First-principles data

We ran PET-OMat-S (machine-learned potential) on the (11-20) surface of BiFeO3 in R3c (5.5 Å film) (remark: not the ground state) and found that its surface energy is 0.69 J/m². When a NaNdS₂(11-20) slab in R-3m, rhombohedral (4.1 Å film) is calculated with PET-OMat-S (machine-learned potential), the surface energy is 0.60 J/m². When an AsIZn₂(11-20) slab in P3m1, trigonal (8.3 Å film) is calculated with PBEsol, the surface energy is 0.26 J/m². When an AlAs₂B₃P₂(11-20) slab in R3m, rhombohedral (8.5 Å film) is calculated with PBE+D3(BJ) (remark: doubtful: it includes the strain energy of another functional's geometry), the surface energy is 1.38 J/m². When a trigonal tellurium(10-11) slab (8.4 Å film) is calculated with PBEsol, the surface energy is 0.61 J/m². When a CrFeNb₂(110) slab in P4/mmm, tetragonal (8.6 Å film) is calculated with PBE (remark: doubtful: it includes the strain energy of another functional's geometry), the surface energy is 2.39 J/m². When an As₃BiNi₄(100) slab in Imm2, orthorhombic (7.3 Å film) is calculated with r²SCAN (remark: doubtful: it includes the strain energy of another functional's geometry), the surface energy is 0.74 J/m². When a pyrite-type nickel disulfide(001) slab in Pa-3, cubic (11.0 Å film) is calculated with PBE, the surface energy is 0.23 J/m². When a RhRu₂(001) slab in C2/c, monoclinic (10.6 Å film) is calculated with PBE (remark: doubtful: it includes the strain energy of another functional's geometry), the surface energy is 2.42 J/m². We ran PBEsol on a CrB-type scandium monosilicide(001) slab (12.7 Å film) and found that its surface energy is 1.62 J/m². When a Fe₂MnNi₉(0001) slab in P-3m1, trigonal (12.1 Å film) is calculated with PBEsol, the surface energy is 2.44 J/m². When a B1 sodium bromide(110) slab (6.3 Å film) is calculated with PET-MAD-S 1.6+D3(BJ) (machine-learned potential), the surface energy is 0.44 J/m². Experimentally, NaBr (Fm-3m) has a surface energy of 0.178 J/m² ((001) face, extrapolated to 0 K, cleavage or contact angle).